Computed values

Within r2SCAN, the (1 1 0) chalcopyrite GaAgS₂ surface in I4̄2d, #122 (10.0 Å film) is found to have an average nearest-neighbor distance ⟨d_NN⟩ of 2.307 angstrom, a slab thickness between the outermost nuclei of 9.225 angstrom and a shortest interatomic distance d_min of 2.160 angstrom. Measurements on bulk HfSe2 (P-3m1) find a band gap of 1.1 eV. A 2D slab of CdI2-type HfSe₂ (1 layer) was studied in LDA, where its theoretical E_gap equals 0.34 eV. Within PBE, the (0 1 0) monoclinic ZrO₂ surface in P2₁/c, #14 (7.8 Å film) is found to have an ionization energy of 3.68 eV. orthorhombic NbTiO₄ in Cmmm, #65 was studied in vdW-DF, where its N(E) within ~0.2 eV of E_F equals 0.576 states/eV per atom.